Simulation summary

AcBiBr6 (space group P-6) was studied in r2SCAN, where its electronic permittivity equals 5.21.
Within r2SCAN, NaAlSe<sub>2</sub> (space group I-42d) is found to have an electronic permittivity of 4.31, a lowest optical vibration at Γ of 63 cm⁻¹, a highest vibration at Γ, with the longitudinal shift of 415 cm⁻¹ and a mean frequency of the polar vibrations of 143 cm⁻¹.